Ta5Nb4Ni28 (C2/m) by r2SCAN meta-GGA => elastic modulus 259 GPa
TlPbCuSiO4 (P21) by r2SCAN+U => computed electronic band gap 2.17 eV
Mn$_{3}$FeNi$_{6}$ (P4/mmm) by r2SCAN meta-GGA (remark: the magnetic order is undecided) => magnetic moment per atom 1.88 μB/atom
Be$_{2}$TeSe (I$\bar{4}$2d) by at 0 K, r2SCAN => maximum clamped Pockels coefficient r^S 0.41 pm/V, maximum clamped n³r/ε (ε along the applied field) 0.82 pm/V, constant-strain EO figure of merit n³r in the most favorable direction 6.6 pm/V
PrCr$_{2}$Si$_{2}$C (P4/mmm), (103) slab by DFT (PBEsol) => surface energy γ 2.00 J m-2
Fe$_{8}$GeTe$_{7}$ (P4mm) by r2SCAN meta-GGA => enthalpy of formation -0.04 eV/atom
MgIn$_{4}$Se$_{7}$ (P2$_{1}$) by HSEsol => enthalpy of formation -0.77 eV/atom
CoO$_{2}$ (Pnma) by r2SCAN, Reuss's bound at 300 K => B$_{R}$ (300 K, r2SCAN) 123.2 GPa
MgHfNi4 (F-43m) by r2SCAN meta-GGA => magnetic moment per atom 0.00 μB/atom
Cs$_{3}$AsTe$_{3}$ (P2$_{1}$/c) by Boltzmann equation in r2SCAN+rVV10 => wave-like tunneling fraction of the lattice thermal conductivity at room temperature from r2SCAN with van der Waals corrections 48 %, κ$_{L}$ anisotropy (max/min) at room temperature from the r²SCAN phonon BTE 1.22, lattice thermal conductivity along the least conductive direction at room temperature (BTE, r2SCAN) 0.22 W/mK, mean relative phonon linewidth at room temperature (dispersion-corrected r2SCAN) 5.8 %, orientation-averaged phonon thermal conductivity at room temperature from r²SCAN Boltzmann transport calculations 0.24 W/mK
SrTa4O8 (Cm) by r2SCAN, from the optical spectrum => plasma frequency ω$_{p}$ of the free electrons 2.00 eV
Al$_{2}$Mo$_{3}$N$_{6}$ (P6$_{3}$/mcm), (0001) slab by r2SCAN+rVV10 => surface energy γ 2.81 J m-2
Ca$_{6}$Ta$_{7}$N$_{14}$ (P$\bar{1}$) by r2SCAN meta-GGA => V/N 12.4 Å³/atom
CrTaO$_{4}$ (P2/m) by r2SCAN+U => volumetric mass density 7.20 g/cm³, E$_{hull}$ (compound itself excluded from the hull) 85 meV atom⁻¹
InSe$_{2}$ (C2/m) by HSE06 hybrid DFT => computed electronic band gap 0.86 eV
AlGePN4 (I212121), temperature: 300 by HSE06 hybrid DFT => lattice thermal conductivity along the most conductive direction at room temperature from the Boltzmann transport equation with HSE06 77.06 W/mK, direction-averaged LTC in the isotopically pure limit at room temperature (phonon BTE at the HSE06 level) 78.75 W/mK, four-phonon scattering fraction for heat-carrying phonons at room temperature (BTE, HSE06) 1.3 %, phonon mean free path at 50% cumulative lattice thermal conductivity at room temperature (BTE, HSE06) 331.0 nm, lattice thermal conductivity κ$_{a}$ at room temperature (Boltzmann transport, HSE06 hybrid functional) 65.04 W/mK, κ$_{L}$ along b at room temperature (BTE, HSE06) 77.06 W/mK